Crystal & Symmetry & System & Method & Remark & Substitutional energy [eV] \\
\hline
Hf$_{2}$NbS$_{3}$Te$_{3}$ & P3m1 & Bi atom occupying a Nb lattice site (BiNb), site fraction 1/4 & r2SCAN+SOC & doubtful: it includes the strain energy of another functional's geometry & 2.4 \\
H$_{6}$AsNO$_{4}$ & I$\bar{4}$2d & Si atom occupying an As lattice site (SiAs), site fraction 1/4 & r2SCAN+D3(BJ) & doubtful: it includes the strain energy of another functional's geometry & -2.7 \\
MnGaGe & P4/nmm & Rh substituting for Mn, 1 in 8 & SOGGA & doubtful: it includes the strain energy of another functional's geometry & -0.6 \\
BaCaCuAl & R3m & In atom occupying an Al lattice site (InAl), site fraction 1/7 & hybrid DFT (HSE06) & - & -0.3 \\
Nb2SSe3 & P-6m2 & Sb substituting for Nb (site 1 of 3), 1 in 12 & MACE-MPA-0 (machine-learned potential) & doubtful: it includes the strain energy of another functional's geometry & 3.4 \\
IrCuAl$_{2}$ & Cmme & Pb atom occupying an Ir lattice site (PbIr), site fraction 1/8 & DFT (LDA) & doubtful: it includes the strain energy of another functional's geometry & 6.8 \\
chalcopyrite copper aluminum telluride & - & Ta atom occupying an Al lattice site (TaAl), site fraction 1/8 & DFT (LDA) & doubtful: it includes the strain energy of another functional's geometry & 3.0 \\
Hf$_{2}$MoPtSi$_{2}$ & Pmc2$_{1}$ & Ga atom occupying a Si lattice site (GaSi) (site 1 of 2), site fraction 1/8 & hybrid DFT (HSE06) & - & 0.8 \\
Hf$_{3}$AlN & Cmcm & W atom occupying a Hf lattice site (WHf) (15-fold site), site fraction 1/18 & hybrid DFT (HSE06) & - & 1.7 \\
Ba$_{2}$WO$_{5}$ & Pnma & Sn atom occupying a W lattice site (SnW), site fraction 1/4 & DFT (PBEsol) & - & 7.1 \\
L12 PtNi$_{3}$ & - & Ta atom occupying a Ni lattice site (TaNi), site fraction 1/24 & DFT (r2SCAN) & - & -1.3 \\
ScInO3 & R3 & Sn substituting for In (site 1 of 2), 1 in 8 & optB86b-vdW & doubtful: it includes the strain energy of another functional's geometry & 1.1 \\
Ga$_{7}$P$_{2}$As$_{2}$Sb$_{3}$ & P1 & Cd atom occupying a Ga lattice site (CdGa) (next to 4 Sb), site fraction 1/14 & r2SCAN+D3(BJ) & - & 0.9 \\
Ba$_{2}$Pd$_{4}$As$_{3}$Bi & C222 & Ag atom occupying a Pd lattice site (AgPd) (site 2 of 3), site fraction 1/12 & PET-OMAD-S (machine-learned potential) & - & 0.6 \\
rock-salt TiC & Fm-3m & As substituting for Ti, 1 in 16 & r2SCAN-L & - & 7.1 \\
MgYCu$_{2}$ & Fm$\bar{3}$m & Ti atom occupying an Y lattice site (TiY), site fraction 1/8 & hybrid DFT (HSE06) & - & 0.6 \\
Cd$_{2}$Zn$_{5}$S$_{7}$ & R3m & N atom occupying a S lattice site (NS) (site 5 of 7), site fraction 1/21 & DFT (r2SCAN) & - & 3.8 \\
Hf$_{5}$BN$_{4}$ & I4/m & C atom occupying a N lattice site (CN), site fraction 1/12 & DFT (r2SCAN) & doubtful & 1.3 \\
CrVO4-type indium vanadate & - & Al atom occupying a vanadium lattice site (Al$_{\mathrm{V}}$), site fraction 1/6 & r2SCAN+rVV10 & doubtful: it includes the strain energy of another functional's geometry & 3.7 \\
ordered Hf$_{0.5}$Zr$_{0.5}$Zn & P4/mmm & Nb atom occupying a Zr lattice site (NbZr), site fraction 1/8 & mBEEF & doubtful: it includes the strain energy of another functional's geometry & 1.0 \\
Ta$_{5}$AlSi$_{2}$ & Fmmm & Pb atom occupying an Al lattice site (PbAl), site fraction 1/4 & DFT (PBEsol) & - & 1.9 \\
IrSn$_{2}$ & Fm$\bar{3}$m & As atom occupying a Sn lattice site (AsSn), site fraction 1/16 & DFT (r2SCAN) & - & 0.4 \\
MnB$_{2}$GeO$_{6}$ & R$\bar{3}$ & Si atom occupying a B lattice site (SiB), site fraction 1/8 & hybrid DFT (HSE06) & - & 2.2 \\
La$_{3}$BiO$_{6}$ & R$\bar{3}$ & Br atom occupying an O lattice site (BrO) (site 2 of 2), site fraction 1/24 & hybrid DFT (HSE06) & - & 2.6 \\
stannite-type Cu$_{2}$CdSnTe$_{4}$ & - & As atom occupying a Cd lattice site (AsCd), site fraction 1/4 & DFT (r2SCAN) & - & 2.3 \\
FeGa3 & P42/mnm & Sc substituting for Ga (2-fold site), 1 in 24 & r2SCAN+rVV10 & - & -0.2 \\
K$_{2}$MgC$_{2}$O$_{6}$ & R$\bar{3}$m & Ag atom occupying a Mg lattice site (AgMg), site fraction 1/4 & DFT (r2SCAN) & - & 7.1 \\
In4Ga3P6As & R3m & Sb substituting for P (site 1 of 6), 1 in 18 & MS1 & doubtful: it includes the strain energy of another functional's geometry & 0.3 \\
CaPtPdGa2 & I-4m2 & Al substituting for Ga, 1 in 10 & WC & doubtful: it includes the strain energy of another functional's geometry & -0.1 \\
ordered AlAs$_{0.25}$Sb$_{0.75}$ & I$\bar{4}$2m & Zn atom occupying an Al lattice site (ZnAl) (site 1 of 2), site fraction 1/16 & hybrid DFT (HSE06) & - & 1.0 \\
ordered In$_{0.5}$Ga$_{0.375}$Al$_{0.125}$Sb & Pm & Hg atom occupying a Ga lattice site (HgGa) (site 1 of 3), site fraction 1/6 & r2SCAN+D3(BJ)+SOC & doubtful: it includes the strain energy of another functional's geometry & 0.7 \\
Ca$_{3}$Sc$_{3}$ZnS$_{8}$ & R$\bar{3}$m & N atom occupying a S lattice site (NS) (6-fold site), site fraction 1/16 & hybrid DFT (HSE06) & doubtful: it includes the strain energy of another functional's geometry & 1.2 \\